Calculated properties

crystal  space group  case  measured  theory  theoretical largest Eg near the Fermi energy [eV]  theoretical ε(lowest unoccupied) − ε(highest occupied) [eV]
orthorhombic calcium zirconate  -  -  -  r²SCAN0  6.853  6.853
HfV2O7  Pa-3  Sb substituting for Hf, 1 in 4  -  PBEsol  2.144  0.000
cobalt sulfarsenide (CoAsS)  #198  P-on-S substitution (P_S), 25% P doping  undoped CoAsS (cobaltite, Pca21): band gap 0.5 eV  r2SCAN  0.621  0.000
BiC2O3  #12  neutral O monovacancy (V_O) (1-fold site), supercell of 36 atoms  -  HSE06+D3(BJ)  2.896  2.896